Computed values

Compound & Space group & Case & Theory & Remark & Result \\
\hline
(110)-oriented β-In$_{2}$S$_{3}$ surface & - & terminated by half a plane of In$_{3}$S$_{6}$ over In, from the bulk band edges & HSE & - & ionization potential 6.97 eV \\
Sb3AsSe6 & P21/m & Sb vacancy, site 2e at 0.43 0.25 0.86, in the growth that favours it most & r2SCAN+rVV10 with HSE06 band edges & - & formation energy with Fermi level at valence band top (charge +1) 0.57 eV; formation energy with Fermi level at valence band top (charge 0) 0.43 eV; formation energy with Fermi level at valence band top (charge -1) 0.43 eV; formation energy with Fermi level at valence band top (charge -2) 0.45 eV; formation energy with Fermi level at valence band top (charge -3) 0.47 eV \\
Rb2Pb(SeO4)2 & R-3m & (0001) surface, ending in Rb over 3 O, from the bulk band edges & HSE & - & electron affinity 0.24 eV \\
zincblende InP & - & diffusion of In-site Sc via In vacancies, charge state -3 & RPA+ on r2SCAN's orbitals & this method missed its lab check & migration barrier (in all three dimensions) 1.60 eV \\